According to r2SCAN molecular dynamics, the recoil ejection of HfF5 from the surface of rearranged form of amorphous HfO2 with F, then modified (added HF: 6.7 per nm²) (12.83 eV outward recoil normal to the surface applied to all of HfF5 including shared ligands, one trajectory, 2 Hf-F and 3 F-Hf bonds to the surface, Hf 1.62 Å below the highest atom, A = 1.19 nm², T = 0 K) (remark: may be off, as the trajectory didn't conserve energy well; a learned potential made the glass) has a kinetic energy of the HfF5 along the normal (at 148.3 fs) of 6.15 eV, a kinetic energy of the HfF5 along the normal (at 172.3 fs) of 5.93 eV, a kinetic energy of the HfF5 along the normal (at 197.8 fs) of 5.74 eV, a kinetic energy of the HfF5 along the normal (at 223.3 fs) of 5.57 eV, a kinetic energy of the HfF5 along the normal (at 248.8 fs) of 5.39 eV and a kinetic energy of the HfF5 along the normal (at 274.3 fs) of 5.21 eV. According to r2SCAN on r2SCAN+rVV10 geometries, 2H-WSe2 (P63/mmc) with a substitutional P_Se density of 3.2×10²⁰ cm⁻³ (1% of the Se sublattice) (layered bulk crystal, periodic neutral dopants, pristine r2SCAN+rVV10 cell, no SOC) (remark: the same calculation in HSE06 missed its lab check) has a computed change in the band gap (undoped host with as many holes in jellium) of 0.005 eV.